First-principles data

We ran ωB97M-V//ωB97X-D3(BJ) on the product complex (PC) for AlHF₂ + H₂ → AlH₂F + HF (protolysis, gas phase) (singlet state) (remark: not checked against measurements) and found that its H − H(separated reactants) at 298 K is 122.8 kJ mol⁻¹.
When the cleavage of the Si–O bond by HF in water for the Si(OSiH₃)₂(OH)-OH cluster model of SiO₂ (1 M etchant, 3 more waters treated explicitly, associative channel) is calculated with PBE0-D3(BJ)/SMD//B3LYP-D4 (remark: this method missed its lab check), the G(TS2, 3 H transfers) − G(separated reactants) at 25 °C is 49.6 kJ mol⁻¹ and the Gibbs energy of the third reaction intermediate (adduct) minus the summed Gibbs energies of the individual reactants at 25 °C is 28.1 kJ mol⁻¹.
We ran r2SCAN on HSE06 geometries on the N–Fe complex (Nᵢ–Fe_Ga) in alpha-GaN (charge 0, spin 2, about Cs symmetry, nucleus: N with 1 N at 1.31 Å, 1 Fe at 1.77 Å and 1 Ga at 1.86 Å, part of the defect, 1.77 Å from the atom with the most spin) and found that its ¹⁴N quadrupole coupling constant e²qQ/h is -3.44 MHz and its local spin population from Voronoi analysis is 0.235 electrons.
When an O atom (in C6O5W; bonded to C, and to Ti of the surface; one of 2 alike) of reacted W(CO)6 (split into C6O5W (on Si and Ti) and O (on Si and Ti)) on bare C54-TiSi2(001) (coverage 0.64 per nm²) is calculated with r2SCAN ΔSCF on r2SCAN+rVV10 geometries (remark: its lab check passed, but had no case like this; the thin slab distorts; the surface is metastable, as it has a lower form; other products may be lower), the O 1s core-level binding energy (CLBE, Fermi-level reference, aligned to one measured peak) is 533.09 eV.